Calculated properties

compound; space group; theory; result
rhombohedral Sn3As2; R-3m, rhombohedral; r2SCAN; E_form -0.03 eV per atom
orthorhombic EuRhSb; Pnma, orthorhombic; r2SCAN; "ρ_calc 9.23 g/cm3; signed distance to the hull of all other phases (positive above) -27 meV atom⁻¹; cohesive energy (E_coh) 4.32 eV per atom; density of states at the Fermi level 0.85 per eV per atom"